{"formula": "Ga₂PBr", "sg": "P6̄m2, No. 187", "xc": "PBE", "remark": "doubtful: it includes the strain energy of another functional's geometry", "formation energy [eV/atom]": -0.29}
{"formula": "NiAgSrP₂", "sg": "I4̄m2, No. 119", "xc": "PBEsol", "formation energy [eV/atom]": -0.57}
{"formula": "AlFe₂Co₄Ge", "sg": "P4/nmm, No. 129", "xc": "PBE", "formation energy [eV/atom]": -0.27}
{"formula": "Hg2AsF", "sg": "P-6m2", "xc": "PBE+D3(BJ)", "remark": "doubtful: it includes the strain energy of another functional's geometry", "formation energy [eV/atom]": -0.47}
{"formula": "Ta3NbWMo3", "sg": "Cmm2", "xc": "PET-OMAD-S (machine-learned potential)", "formation energy [eV/atom]": -0.07}
{"formula": "PdCo₂Si₆", "sg": "I4/mmm, No. 139", "xc": "PBE", "formation energy [eV/atom]": -0.40}
{"formula": "ordered Sc₀.₈Ga₀.₂N", "sg": "I4/m, No. 87", "xc": "PBEsol", "formation energy [eV/atom]": -1.67}
{"formula": "Cs₂PNO₆", "sg": "Pm, No. 6", "xc": "PBEsol", "formation energy [eV/atom]": -1.57}
{"formula": "Mg4Fe6O13", "sg": "Fmm2", "xc": "PBE+U", "formation energy [eV/atom]": -2.06}
{"formula": "PtNi₂Co", "sg": "P2/m, No. 10", "xc": "LDA", "formation energy [eV/atom]": 0.01}
{"formula": "ordered In₀.₅Al₁.₅O₃", "sg": "C2/m, No. 12", "xc": "vdW-DF2", "formation energy [eV/atom]": -2.82}
{"formula": "Cd4SSe2Te", "sg": "P3m1", "xc": "PBEsol", "formation energy [eV/atom]": -0.50}
{"formula": "FeMnAs", "sg": "P6̄2m, No. 189", "xc": "r2SCAN", "remark": "doubtful: it includes the strain energy of another functional's geometry", "formation energy [eV/atom]": -0.22}
{"formula": "Cd2Zn3S3Se2", "sg": "R3m", "xc": "r2SCAN", "remark": "doubtful: it includes the strain energy of another functional's geometry", "formation energy [eV/atom]": -0.83}
{"formula": "ordered Ga₀.₅Al₁.₅O₃", "sg": "R3, No. 146", "xc": "LDA", "formation energy [eV/atom]": -3.07}
{"formula": "Sr3Cr2MnO9", "sg": "P63/mmc", "xc": "PBE+U", "formation energy [eV/atom]": -2.55}